Relaxed structures from a DFT study of Si on Ga's site next to a vacancy of As in GaAs (F-43m)

They can include metastable forms and reference structures, such as a clean host or a free molecule. Learned potentials proposed many of the starting structures, and made any amorphous part.

A periodic cell (As127Ga127Si, charge +2), relaxed in r2SCAN:
255
Lattice="-11.3357 11.3357 11.3357 11.3357 -11.3357 11.3357 11.3357 11.3357 -11.3357" pbc="T T T"
As 12.746 9.92 -9.912
Ga 11.332 8.498 -8.493
Ga 8.506 11.339 -8.499
As 12.751 7.08 -7.074
As 9.919 9.92 -7.083
As 7.087 12.754 -7.083
Ga 11.335 5.664 -5.651
Ga 16.997 5.663 -5.656
Ga 8.5 8.507 -5.668
Ga 14.167 8.497 -5.66
As 7.084 4.264 -4.252
As 7.078 9.922 -4.257
As 9.92 12.748 -4.253
As 7.084 15.585 -4.252
As 12.753 4.238 -4.23
As 18.418 4.251 -4.245
As 9.919 7.091 -4.249
As 15.585 7.084 -4.245
As 4.252 12.754 -4.249
Ga 5.647 2.864 -2.85
Ga 11.353 2.834 -2.782
Ga 17.002 2.836 -2.824
Ga 8.502 5.682 -2.834
Ga 14.171 5.668 -2.824
Ga 5.668 8.507 -2.836
Ga 11.338 8.506 -2.832
Ga 2.836 11.339 -2.83
Ga 8.499 11.333 -2.836
Ga 5.67 14.165 -2.83
Ga 2.828 17.007 -2.83
As 7.068 1.444 -1.376
As 18.425 1.421 -1.415
As 15.568 4.234 -1.41
As 4.247 4.26 -1.411
As 9.922 4.266 -1.414
As 1.419 7.087 -1.416
As 7.086 7.091 -1.416
As 12.755 7.091 -1.415
As 4.253 9.92 -1.417
As 9.919 9.921 -1.417
As 7.083 12.748 -1.416
As 1.419 12.757 -1.416
As 4.25 15.587 -1.421
As 12.683 1.349 -1.327
Ga -0.003 0.002 0.001
Ga 17.016 0.008 0.006
Ga 2.83 2.835 -0.002
Ga 8.553 2.834 0.017
Ga 14.156 2.822 0.028
Ga 0.003 5.667 -0.005
Ga 5.685 5.664 -0.001
Ga 11.342 5.683 0.006
Ga 16.995 5.661 0.002
Ga 2.842 8.498 -0.003
Ga 8.504 8.506 0.002
Ga 0.001 11.338 -0.002
Ga 5.666 11.332 0.003
Ga 2.833 14.17 0.007
Ga 8.494 14.151 0.01
Ga -0.005 17.003 0.003
Ga 5.65 16.987 0.021
Ga 2.814 19.831 0.01
As 12.683 -1.325 1.347
As 10.008 1.349 1.348
As 7.068 -1.375 1.443
As 18.425 -1.414 1.42
As -1.416 1.421 1.419
As 4.25 1.422 1.421
As 15.598 1.423 1.421
As 7.106 4.238 1.417
As 1.418 4.253 1.417
As 12.757 4.264 1.422
As 4.261 7.08 1.415
As 9.92 7.091 1.42
As 1.423 9.92 1.411
As 7.085 9.921 1.419
As 9.918 12.747 1.423
As 4.252 12.754 1.418
As 1.417 15.589 1.418
As 7.085 15.582 1.423
As -1.416 18.423 1.419
As 4.245 18.422 1.423
Ga 11.353 -2.78 2.832
Ga 17.002 -2.822 2.835
Ga 2.83 -0.001 2.834
Ga 8.554 0.019 2.833
Ga 14.156 0.03 2.82
Ga 0.006 2.834 2.833
Ga 5.68 2.833 2.832
Ga 11.364 2.822 2.82
Ga 17.013 2.842 2.841
Ga -2.83 5.671 2.828
Ga 2.845 5.662 2.827
Ga 8.512 5.669 2.835
Ga 14.177 5.679 2.841
Ga 0.01 8.496 2.814
Ga 5.675 8.497 2.832
Ga 11.337 8.507 2.836
Ga 2.834 11.335 2.83
Ga 8.497 11.334 2.843
Ga -0.002 14.171 2.83
Ga 5.661 14.164 2.846
Ga 2.827 16.998 2.846
Ga 5.647 -2.849 2.862
As 12.752 -4.228 4.236
As 18.418 -4.243 4.249
As 15.568 -1.409 4.233
As 7.106 1.419 4.237
As 4.259 4.248 4.247
As 9.925 4.234 4.233
As 1.422 7.086 4.245
As 7.091 7.084 4.25
As -1.416 9.921 4.221
As 4.259 9.926 4.247
As 1.42 12.757 4.25
As -1.411 15.596 4.247
As 7.084 -4.25 4.263
As 4.247 -1.409 4.259
As 9.922 -1.412 4.264
As 1.418 1.418 4.252
As 12.757 1.423 4.262
As -1.421 4.251 4.25
As 15.59 4.256 4.254
As 12.753 7.088 4.252
As 9.918 9.92 4.253
As 7.079 12.752 4.261
As 4.247 15.584 4.259
Ga -2.824 8.513 5.627
Ga 2.862 8.487 5.647
Ga -0.01 11.327 5.627
Ga -2.85 14.199 5.647
Ga 16.997 -5.655 5.661
Ga 11.335 -5.649 5.662
Ga 8.502 -2.832 5.68
Ga 14.17 -2.822 5.667
Ga 0.003 -0.003 5.666
Ga 5.685 0.001 5.662
Ga 11.342 0.008 5.681
Ga 16.995 0.004 5.659
Ga -2.83 2.829 5.67
Ga 2.845 2.828 5.661
Ga 8.512 2.836 5.667
Ga 14.177 2.842 5.677
Ga -5.666 5.671 5.67
Ga 0.021 5.652 5.65
Ga 5.679 5.663 5.661
Ga 11.338 5.661 5.659
Ga 8.505 8.502 5.668
Ga 5.662 11.336 5.685
Ga 2.832 14.169 5.68
Ga 8.496 14.169 5.676
As 12.751 -7.073 7.079
As 9.919 -4.248 7.089
As 15.585 -4.243 7.082
As 1.419 -1.415 7.086
As 7.087 -1.415 7.089
As 12.755 -1.414 7.089
As 4.261 1.417 7.079
As 9.921 1.421 7.089
As 1.422 4.246 7.085
As 7.091 4.251 7.082
As 12.753 4.254 7.087
As -1.447 7.08 7.079
As 4.263 7.086 7.084
As 9.92 7.08 7.079
As 15.584 7.085 7.084
As -4.256 9.89 7.079
As 7.089 9.921 7.087
As 12.746 9.921 7.083
As 1.442 9.961 7.068
As -1.376 12.78 7.068
As 4.237 12.754 7.106
Ga 0.231 8.301 8.299
Ga -3.037 11.569 8.299
Ga 11.332 -8.492 8.497
Ga 8.5 -5.666 8.505
Ga 14.167 -5.659 8.496
Ga 5.668 -2.834 8.505
Ga 11.338 -2.83 8.504
Ga 2.843 -0.002 8.497
Ga 8.504 0.003 8.504
Ga 0.01 2.815 8.494
Ga 5.676 2.833 8.496
Ga 11.337 2.838 8.506
Ga -2.824 5.628 8.512
Ga 2.862 5.648 8.486
Ga 8.505 5.669 8.5
Ga -5.709 8.513 8.512
Ga 5.68 8.504 8.502
Ga 11.331 8.501 8.5
Ga 8.504 11.339 8.504
Ga 2.832 11.354 8.554
As 12.746 -9.911 9.918
As 9.919 -7.082 9.918
As 7.079 -4.256 9.92
As 4.253 -1.415 9.918
As 9.919 -1.416 9.919
As 1.423 1.412 9.918
As 7.086 1.42 9.919
As -1.416 4.222 9.919
As 4.259 4.248 9.925
As 9.918 4.254 9.919
As -4.257 7.08 9.889
As 7.089 7.088 9.919
As 12.746 7.084 9.92
As -7.115 9.921 9.919
As 4.264 9.923 9.922
As 9.919 9.92 9.919
As 1.442 7.069 9.96
Si -0.189 11.149 11.147
Ga 8.506 -8.498 11.337
Ga 2.836 -2.828 11.337
Ga 8.499 -2.835 11.332
Ga 0.001 -0.001 11.336
Ga 5.666 0.004 11.331
Ga 2.834 2.831 11.334
Ga 8.497 2.844 11.333
Ga -0.01 5.628 11.326
Ga 5.662 5.687 11.335
Ga 8.504 8.506 11.338
Ga -5.709 11.327 11.326
Ga 2.832 8.555 11.353
Ga -3.036 8.301 11.567
As 9.92 -4.251 12.746
As 7.083 -1.414 12.746
As 9.918 1.425 12.746
As 7.087 -7.082 12.753
As 4.252 -4.247 12.753
As 1.419 -1.414 12.755
As 4.252 1.42 12.752
As 1.42 4.251 12.756
As 7.078 4.263 12.751
As -1.376 7.069 12.778
As 4.236 7.108 12.753
Ga 8.494 0.012 14.149
Ga 5.67 -2.828 14.163
Ga 2.833 0.008 14.168
Ga -0.002 2.831 14.169
Ga 5.661 2.847 14.162
Ga -2.85 5.648 14.198
Ga 2.832 5.682 14.167
Ga 8.495 5.677 14.167
As 7.084 -4.25 15.584
As 4.25 -1.419 15.586
As 1.417 1.42 15.588
As 7.085 1.424 15.58
As -1.411 4.248 15.595
As 4.247 4.26 15.583
Ga 2.828 -2.828 17.006
Ga -0.005 0.004 17.002
Ga 5.65 0.023 16.986
Ga 2.827 2.847 16.996
As -1.416 1.42 18.421
As 4.244 1.424 18.421
Ga 2.814 0.012 19.83

A periodic cell (As127Ga127Si, charge +2), relaxed in HSE06:
255
Lattice="-11.3671 11.3671 11.3671 11.3671 -11.3671 11.3671 11.3671 11.3671 -11.3671" pbc="T T T"
As 12.69 10.018 -10.017
As 10.017 12.69 -10.017
Ga 11.339 8.539 -8.539
Ga 8.539 11.34 -8.539
As 7.101 7.102 -7.101
As 12.781 7.123 -7.123
As 9.941 9.942 -7.093
As 7.123 12.782 -7.122
Ga 5.682 5.683 -5.682
Ga 11.366 5.693 -5.692
Ga 17.04 5.692 -5.691
Ga 8.519 8.519 -5.674
Ga 14.199 8.525 -5.686
Ga 5.693 11.366 -5.692
Ga 11.361 11.361 -5.671
Ga 8.525 14.2 -5.686
Ga 5.691 17.04 -5.691
As 7.108 4.265 -4.264
As 12.787 4.27 -4.269
As 18.46 4.265 -4.264
As 4.264 7.108 -4.264
As 9.947 7.104 -4.261
As 15.624 7.107 -4.266
As 7.104 9.947 -4.261
As 12.787 9.944 -4.259
As 4.269 12.787 -4.269
As 9.944 12.787 -4.259
As 7.107 15.625 -4.266
As 4.264 18.461 -4.264
Ga 5.729 2.831 -2.831
Ga 11.373 2.845 -2.845
Ga 17.039 2.843 -2.842
Ga 2.831 5.729 -2.831
Ga 8.533 5.683 -2.838
Ga 14.207 5.685 -2.844
Ga 5.683 8.533 -2.838
Ga 11.367 8.524 -2.838
Ga 2.845 11.373 -2.845
Ga 8.524 11.367 -2.838
Ga 5.684 14.207 -2.844
Ga 2.842 17.039 -2.842
As 4.275 4.275 -1.453
As 7.138 1.421 -1.421
As 12.788 1.422 -1.422
As 18.458 1.418 -1.418
As 9.954 4.266 -1.42
As 15.626 4.262 -1.421
As 1.421 7.138 -1.421
As 7.109 7.109 -1.425
As 12.789 7.104 -1.421
As 9.946 9.946 -1.421
As 4.265 9.954 -1.42
As 1.422 12.788 -1.422
As 7.103 12.789 -1.421
As 4.262 15.626 -1.421
As 1.418 18.459 -1.418
Si 0.188 0.188 -0.189
Ga 5.728 0.012 -0.011
Ga 11.371 0.001 -0.001
Ga 17.038 -0.006 0.007
Ga 14.207 2.84 0.001
Ga 19.896 2.785 0.02
Ga 8.548 2.852 0.011
Ga 0.012 5.728 -0.012
Ga 5.706 5.707 0.02
Ga 11.373 5.687 0.002
Ga 17.058 5.667 -0.001
Ga 2.851 8.548 0.011
Ga 8.529 8.529 0.006
Ga 0.001 11.371 -0.001
Ga 5.686 11.373 0.002
Ga 2.84 14.207 0.001
Ga -0.006 17.039 0.007
Ga 5.666 17.058 -0.002
Ga 2.784 19.896 0.019
Ga 3.071 3.072 0.256
As 7.106 -1.423 1.424
As 12.788 -1.421 1.422
As 18.461 -1.425 1.426
As 9.954 1.422 1.427
As 15.626 1.42 1.423
As 18.488 4.241 1.42
As 7.112 4.264 1.426
As 12.788 4.262 1.422
As -1.423 7.106 1.424
As 4.264 7.112 1.426
As 9.947 7.105 1.422
As 15.637 7.095 1.418
As 7.104 9.948 1.422
As 12.789 9.941 1.414
As 1.422 9.954 1.427
As -1.422 12.788 1.422
As 4.262 12.788 1.422
As 9.94 12.789 1.414
As 1.42 15.626 1.423
As 7.094 15.637 1.418
As -1.426 18.461 1.426
As 4.241 18.488 1.42
As 4.283 1.378 1.451
As 1.378 4.284 1.451
Ga 5.671 -2.838 2.839
Ga 11.362 -2.838 2.838
Ga 17.042 -2.848 2.849
Ga 2.784 -0.019 2.839
Ga 8.53 0.003 2.841
Ga 14.206 0 2.843
Ga -0.019 2.785 2.839
Ga 17.053 2.833 2.842
Ga -2.839 5.671 2.839
Ga 14.216 5.676 2.838
Ga 0.003 8.53 2.841
Ga 11.37 8.527 2.837
Ga -2.838 11.362 2.838
Ga 8.526 11.37 2.837
Ga 0 14.206 2.843
Ga 5.675 14.216 2.838
Ga -2.848 17.042 2.849
Ga 2.832 17.053 2.842
Ga 11.371 2.848 2.85
Ga 5.708 2.858 2.872
Ga 2.858 5.708 2.873
Ga 8.534 5.692 2.853
Ga 5.692 8.534 2.853
Ga 2.848 11.372 2.85
As 4.241 -1.419 4.246
As -1.419 4.241 4.247
As 7.097 -4.257 4.258
As 12.793 -4.258 4.259
As 9.946 -1.419 4.263
As 15.629 -1.42 4.264
As 1.418 1.418 4.276
As 7.111 1.416 4.272
As 12.789 1.423 4.264
As 4.264 4.265 4.274
As 9.949 4.27 4.273
As 15.633 4.258 4.261
As -4.258 7.097 4.258
As 1.415 7.111 4.272
As 7.11 7.11 4.271
As 12.782 7.096 4.256
As -1.42 9.946 4.263
As 4.27 9.949 4.273
As 9.944 9.944 4.261
As -4.259 12.793 4.259
As 1.422 12.789 4.264
As 7.095 12.783 4.256
As -1.42 15.629 4.264
As 4.257 15.634 4.26
Ga 11.347 -5.661 5.661
Ga 8.514 -2.833 5.675
Ga 14.205 -2.834 5.685
Ga 5.666 0.002 5.677
Ga 11.365 0.006 5.681
Ga 2.842 2.843 5.695
Ga 8.53 2.849 5.692
Ga 14.212 2.84 5.683
Ga 0.002 5.667 5.677
Ga 5.691 5.692 5.695
Ga 11.369 5.691 5.701
Ga -2.833 8.514 5.676
Ga 2.849 8.53 5.692
Ga 8.528 8.529 5.696
Ga 14.225 8.495 5.659
Ga -5.661 11.347 5.661
Ga 0.006 11.365 5.681
Ga 5.691 11.369 5.701
Ga -2.834 14.206 5.685
Ga 2.839 14.212 5.683
Ga 8.495 14.225 5.659
As 12.82 -7.093 7.093
As 9.941 -4.255 7.104
As 7.094 -1.418 7.097
As 12.788 -1.413 7.102
As 4.262 1.421 7.108
As 9.946 1.421 7.105
As 1.421 4.262 7.108
As 7.107 4.267 7.11
As 12.788 4.259 7.106
As -1.418 7.095 7.097
As 4.266 7.107 7.11
As 9.948 7.121 7.126
As -4.256 9.941 7.104
As 1.421 9.946 7.105
As 7.121 9.948 7.126
As 12.745 9.917 7.084
As 9.916 12.745 7.084
As -7.093 12.82 7.093
As -1.413 12.788 7.102
As 4.259 12.789 7.106
Ga 11.111 -8.297 8.297
Ga -8.297 11.111 8.297
Ga 8.495 -5.659 8.51
Ga 5.675 -2.837 8.518
Ga 11.356 -2.819 8.516
Ga 2.84 -0.001 8.527
Ga 8.517 0.005 8.519
Ga -0.001 2.84 8.527
Ga 5.684 2.845 8.528
Ga 11.366 2.84 8.528
Ga -2.837 5.676 8.518
Ga 2.845 5.685 8.528
Ga 8.525 5.686 8.535
Ga -5.659 8.495 8.51
Ga 0.004 8.517 8.519
Ga 5.686 8.525 8.535
Ga -2.819 11.357 8.516
Ga 2.84 11.366 8.528
Ga 11.348 8.529 8.583
Ga 8.528 11.348 8.583
As 4.262 -1.421 9.946
As 9.94 -1.413 9.945
As 1.422 1.422 9.946
As 7.103 1.422 9.945
As -1.421 4.262 9.946
As 4.269 4.27 9.947
As 9.944 4.259 9.947
As 1.422 7.104 9.945
As -1.413 9.941 9.945
As 4.259 9.945 9.947
As 9.916 -7.084 9.989
As 7.095 -4.256 9.952
As -4.256 7.096 9.952
As 7.123 7.123 9.953
As -7.084 9.917 9.99
As 10.017 10.017 10.044
Ga 2.848 -2.85 11.363
Ga 8.526 -2.837 11.364
Ga 0.001 0.001 11.364
Ga 5.686 -0.002 11.361
Ga -2.85 2.848 11.363
Ga 2.845 2.845 11.362
Ga 8.524 2.839 11.368
Ga -0.002 5.687 11.361
Ga 5.693 5.693 11.368
Ga -2.837 8.527 11.364
Ga 2.839 8.524 11.368
Ga 8.539 8.539 11.395
As 7.104 -1.421 12.787
As 4.265 1.421 12.781
As 1.421 4.266 12.781
As 7.104 4.262 12.787
As -1.421 7.105 12.787
As 4.262 7.104 12.787
Ga 5.692 -2.853 14.201
Ga 2.851 -0.01 14.187
Ga 5.683 2.839 14.201
Ga -0.011 2.852 14.187
Ga -2.853 5.692 14.201
Ga 2.838 5.683 14.201
As 4.264 -1.426 15.623
As 1.421 1.421 15.597
As -1.426 4.264 15.623
As 4.264 4.265 15.626
Ga 0.012 0.012 17.007
Ga 2.831 2.831 17.006

A periodic cell (As127Ga127Si), relaxed in HSE06:
255
Lattice="-11.3671 11.3671 11.3671 11.3671 -11.3671 11.3671 11.3671 11.3671 -11.3671" pbc="T T T"
As 9.95 9.945 -7.111
Ga 11.378 5.687 -5.673
Ga 8.523 8.531 -5.691
Ga 8.528 14.18 -5.697
Ga 5.684 17.035 -5.683
As 7.106 4.285 -4.261
As 9.951 7.116 -4.267
As 7.099 9.945 -4.268
As 9.953 12.775 -4.264
As 7.08 15.571 -4.287
As 4.263 18.462 -4.265
As 12.791 4.256 -4.245
Ga 11.381 8.536 -2.853
Ga 5.673 2.874 -2.849
Ga 11.393 2.853 -2.775
Ga 8.527 5.708 -2.839
Ga 14.219 5.694 -2.846
Ga 5.676 8.531 -2.843
Ga 8.523 11.363 -2.844
Ga 5.67 14.18 -2.839
Ga 2.844 17.043 -2.835
As 1.423 1.425 -1.42
As 18.465 1.423 -1.423
As 7.098 1.459 -1.376
As 4.259 4.276 -1.412
As 9.952 4.296 -1.415
As 15.632 4.273 -1.42
As 1.418 7.105 -1.419
As 7.099 7.116 -1.416
As 12.797 7.117 -1.425
As 4.255 9.945 -1.417
As 9.947 9.944 -1.42
As 1.418 12.786 -1.419
As 7.102 12.775 -1.414
As 4.268 15.62 -1.42
As 1.424 18.466 -1.415
As 12.756 1.412 -1.308
Ga 0.003 -0.002 0
Ga 2.856 2.83 0.006
Ga 19.892 2.84 -0.003
Ga 8.592 2.853 0.026
Ga 14.218 2.868 0.026
Ga 0.005 5.676 0.002
Ga 5.694 5.687 0.011
Ga 11.377 5.71 0.01
Ga 2.839 8.523 0.006
Ga 8.514 8.536 0.015
Ga 0 11.365 0.003
Ga 5.676 11.363 0.011
Ga 2.843 14.204 0.005
Ga 0.001 17.043 0.006
As 12.718 -1.302 1.352
As -1.42 1.419 1.418
As 4.297 1.401 1.408
As 10.059 1.412 1.389
As 15.638 1.433 1.424
As 1.431 4.258 1.428
As 7.121 4.256 1.424
As 12.799 4.296 1.433
As -1.415 7.099 1.424
As 4.258 7.103 1.434
As 9.942 7.117 1.43
As 1.419 9.945 1.43
As -1.421 12.792 1.424
As 4.255 12.781 1.435
As 9.94 12.777 1.427
As 1.427 15.625 1.431
As -1.42 18.472 1.418
As 7.076 9.941 1.451
Ga 8.563 -0.023 2.746
Ga 2.866 -0.006 2.834
Ga 14.19 0.024 2.823
Ga 19.89 -0.01 2.829
Ga 0.004 2.837 2.843
Ga 5.695 2.834 2.841
Ga 17.058 2.844 2.844
Ga -2.836 5.676 2.844
Ga -2.833 11.366 2.845
Ga 5.686 14.207 2.844
Ga 2.861 17.056 2.838
Ga 0.006 19.89 2.839
Ga 11.392 2.868 2.851
Ga 2.838 5.689 2.861
Ga 8.521 5.694 2.852
Ga 14.218 5.704 2.852
Ga 0 8.52 2.85
Ga 5.638 8.531 2.891
Ga 11.366 8.534 2.851
Ga 2.834 11.361 2.866
Ga 8.511 11.365 2.854
Ga 0.005 14.197 2.857
As 4.34 -1.436 4.187
As 9.951 -1.416 4.236
As 15.611 -1.415 4.244
As 7.142 1.397 4.211
As 18.465 -4.254 4.255
As 1.435 1.414 4.256
As 12.79 1.433 4.271
As 18.471 1.404 4.252
As -1.42 4.253 4.268
As 4.266 4.257 4.262
As 9.946 4.273 4.266
As 15.627 4.262 4.261
As -4.265 7.095 4.264
As 1.406 7.107 4.292
As 7.091 7.109 4.277
As 12.788 7.114 4.272
As -1.421 9.942 4.272
As 4.187 9.931 4.34
As 9.94 9.948 4.273
As -4.255 12.793 4.266
As 1.407 12.768 4.297
As 7.084 12.78 4.28
As -1.412 15.643 4.26
As 4.262 15.624 4.266
As 1.434 18.47 4.259
Ga 2.89 -2.836 5.638
Ga 5.708 -0.003 5.648
Ga 17.044 -5.67 5.677
Ga 8.538 -2.836 5.663
Ga 14.199 -2.838 5.669
Ga 0.011 -0.005 5.676
Ga 11.36 0 5.671
Ga 17.039 -0.007 5.673
Ga 2.844 2.84 5.686
Ga 8.524 2.834 5.665
Ga 14.211 2.844 5.692
Ga -0.01 5.679 5.703
Ga 5.663 5.691 5.694
Ga 11.366 5.69 5.691
Ga -2.814 8.485 5.677
Ga 8.516 8.529 5.695
Ga 0.016 11.307 5.732
Ga 5.647 11.364 5.708
Ga 11.366 11.363 5.695
Ga -2.849 14.241 5.673
Ga 2.841 14.201 5.695
Ga 2.713 8.542 5.817
As 12.784 -7.094 7.094
As 4.276 -4.258 7.091
As 9.943 -4.265 7.095
As 15.622 -4.255 7.099
As 1.45 -1.427 7.077
As 7.114 -1.42 7.09
As 12.777 -1.424 7.097
As 4.279 1.413 7.085
As 9.944 1.423 7.098
As 15.619 1.404 7.104
As 1.416 4.255 7.111
As 7.098 4.259 7.095
As 12.787 4.264 7.109
As -1.445 7.077 7.132
As 4.234 7.111 7.125
As 9.942 7.108 7.112
As -4.269 9.9 7.098
As 7.09 9.947 7.114
As -7.101 12.793 7.112
As -1.376 12.826 7.098
As 4.211 12.764 7.143
As 7.094 15.626 7.098
As 1.193 9.869 7.336
Ga -3.062 11.609 8.306
Ga 11.368 -8.521 8.52
Ga 8.523 -5.688 8.518
Ga 14.203 -5.676 8.519
Ga 5.695 -2.838 8.516
Ga 11.361 -2.845 8.52
Ga 2.854 -0.002 8.512
Ga 8.524 0.003 8.52
Ga 14.196 -0.01 8.524
Ga -0.007 2.836 8.533
Ga 5.674 2.849 8.521
Ga 11.364 2.84 8.525
Ga -2.887 5.627 8.48
Ga 2.798 5.707 8.539
Ga 8.518 5.679 8.523
Ga 5.663 8.531 8.538
Ga 11.367 8.522 8.535
Ga -8.522 11.366 8.534
Ga 8.52 11.37 8.524
Ga 5.665 14.202 8.524
Ga -5.69 8.485 8.554
Ga 2.746 11.344 8.563
Ga -0.465 8.501 8.947
As 9.946 -7.105 9.944
As 7.111 -4.259 9.942
As 4.273 -1.419 9.94
As 9.946 -1.419 9.944
As 1.427 1.41 9.941
As 7.101 1.427 9.943
As -1.423 4.263 9.945
As 4.241 4.271 9.944
As 9.944 4.263 9.947
As -4.235 7.077 9.923
As 7.095 7.102 9.944
As -7.096 9.942 9.946
As 9.944 9.949 9.946
As 1.36 7.121 9.972
As 4.236 9.951 9.952
Ga -2.421 8.502 10.902
Si -0.171 11.28 11.197
Ga 5.691 -5.677 11.366
Ga 2.851 -2.833 11.366
Ga 8.535 -2.845 11.367
Ga 0.002 -0.002 11.369
Ga 5.694 -0.004 11.366
Ga -2.834 2.836 11.361
Ga 2.851 2.824 11.366
Ga 8.52 2.846 11.368
Ga 0.033 5.642 11.401
Ga -5.665 5.679 11.357
Ga 5.658 5.696 11.365
Ga -8.517 8.52 11.368
Ga 8.52 8.522 11.361
Ga 2.784 8.556 11.37
Ga -5.636 11.307 11.383
Ga 5.671 11.367 11.36
As -4.031 9.869 12.561
As -1.395 7.121 12.728
As 7.109 -7.103 12.787
As 4.271 -4.253 12.788
As 1.425 -1.421 12.793
As 7.116 -1.422 12.79
As 4.274 1.411 12.791
As 1.439 4.22 12.806
As -4.256 4.255 12.783
As 7.093 4.273 12.784
As -7.076 7.107 12.774
As 4.23 7.126 12.78
As -9.937 9.945 12.786
As 7.096 9.943 12.777
Ga -5.551 8.542 14.081
Ga 5.695 -2.842 14.209
Ga 2.846 0.001 14.213
Ga -0.002 2.824 14.219
Ga 5.683 2.847 14.208
Ga -2.829 5.707 14.166
Ga 2.837 5.683 14.205
Ga 8.519 5.691 14.204
Ga 5.668 8.529 14.199
Ga 0.003 8.556 14.151
As 4.267 -1.427 15.635
As 1.423 1.411 15.642
As -1.424 4.271 15.609
As 4.262 4.267 15.63
As -4.243 7.111 15.601
As 1.413 7.126 15.597
Ga 5.676 0.012 17.044
Ga -2.846 2.849 17.041
Ga -5.674 5.691 17.03
Ga -0.003 5.696 17.026
Ga 2.842 -2.842 17.062
Ga 2.841 2.847 17.05
As 1.423 -1.422 18.483
As -1.424 1.427 18.469
